1. SiS2, point defect Ga_Si in a sheet, 11.1% Ga: WC (remark: doubtful) net magnetic moment of the simulation cell (spin only) 0.500 μB, highest spin magnetic moment among all atomic sites 0.031 μB
2. Au7Al5 (C2/m), Ag substituting for Au (next to 4 Al and 9 Au), 1 in 21: r²SCAN+SOC (remark: doubtful: it includes the strain energy of another functional's geometry) substitution energy 0.14 eV